Be4S3O (P-43m)
functional: MACE-MPA-0 (machine-learned potential)
mean atomic volume: 12.3 Å³/atom

In5AlP2As4 (R3)
functional: SCAN+rVV10
mean atomic volume: 26.1 Å³/atom

Li2PdSb (F-43m, #216)
functional: SCAN
mean atomic volume: 15.5 Å³/atom

NaYOsH6 (F-43m, #216), P = 4 GPa
functional: DFT-PBEsol
mean atomic volume: 9.0 Å³/atom

In2PBi (P3m1, #156)
functional: DFT (LDA)
mean atomic volume: 30.4 Å³/atom

TiRuCoGa (F-43m, #216)
functional: SevenNet-0 (machine-learned potential)
mean atomic volume: 13.5 Å³/atom

SrS2 (I4/mcm, #140), P = 1.5 GPa
functional: PBEsol+D3(BJ)
mean atomic volume: 21.9 Å³/atom

Ba4SbTe2Cl (I4/mmm, #139)
functional: SevenNet-l3i5 (machine-learned potential)
mean atomic volume: 42.5 Å³/atom

CrPb2 (P6422, #181)
functional: PET-OMat-S (machine-learned potential)
mean atomic volume: 26.3 Å³/atom

La3SnO2 (Fmmm, #69)
functional: SevenNet-0 (machine-learned potential)
mean atomic volume: 23.2 Å³/atom

InGaPAs (Pmm2), -2.4% uniaxial strain along [001]
functional: DFT-r2SCAN
mean atomic volume: 24.0 Å³/atom

Ag4Li2InGa (P4/mmm, #123)
functional: PET-OMat-S (machine-learned potential)
mean atomic volume: 17.3 Å³/atom

Sc6Bi2SbS3 (C2/m, #12), ε_[010] = -1.6%, uniaxial
functional: MACE-MPA-0 (machine-learned potential)
mean atomic volume: 21.5 Å³/atom

MgLa2Y (P4/mmm, #123)
functional: OFR2
mean atomic volume: 32.2 Å³/atom

Mg5PdIn (P4/mmm, #123)
functional: DFT-r2SCAN
mean atomic volume: 21.0 Å³/atom

PbSnTeSe (P21/m)
functional: PET-OMat-S (machine-learned potential)
mean atomic volume: 31.5 Å³/atom

ordered MgS0.5Se0.5 (P-4m2, #115), +1% (100) biaxial strain
functional: PET-MAD-S 1.6 (machine-learned potential)
mean atomic volume: 24.8 Å³/atom

Al2SbBi (P-4m2, #115)
functional: r2SCAN0
mean atomic volume: 30.1 Å³/atom

Ta2NbN3 (Cm, #8)
functional: BEEF-vdW
mean atomic volume: 11.0 Å³/atom

Cu2Si (Fm-3m, #225)
functional: DFT-PBEsol
mean atomic volume: 13.6 Å³/atom

CsRbH2Cl4 (I422, #97)
functional: LAK
mean atomic volume: 27.6 Å³/atom

SrCaZnAs2 (Cmc21, #36), +0.8% (100) biaxial strain
functional: DFT-r2SCAN
mean atomic volume: 25.4 Å³/atom

CdMgSeTe (I212121)
functional: r2SCAN+D3(BJ)-ATM
mean atomic volume: 30.4 Å³/atom

SrCa2O3 (P-3m1)
functional: DFT (LDA)
mean atomic volume: 14.1 Å³/atom